Calculations on gamma2-Al8Mn5 with r2SCAN yield a formation energy of -0.24 eV per atom. In experiments on it, the formation enthalpy is -40.8 kcal/mol (298 K). With r2SCAN, we obtain for the Y-Zr-In compound YZrIn (P63/mmc, No. 194) a formation energy of -0.34 eV per atom. Calculations on the scandium indium oxide Sc2In8O11 (I4/m, No. 87) with r2SCAN yield a formation energy of -2.04 eV per atom. With r²SCAN+rVV10, we obtain for CuCo2P2N5 (Cmc21) a formation energy of -0.30 eV per atom. With r²SCANh, we obtain for the cesium cadmium gold telluride CsCdAuTe2 (Cccm, No. 66) a formation energy of -0.76 eV per atom. With HSE06, we obtain for the copper zinc aluminum sulfide CuZn2AlS4 (I-42m, No. 121) a formation energy of -0.98 eV per atom. With r2SCAN, we obtain for the scandium titanium oxide ScTi7O12 (Pca21, No. 29) a formation energy of -3.20 eV per atom. Calculations on CsZn2SnP3 (Ama2) with r2SCAN yield a formation energy of -0.39 eV per atom.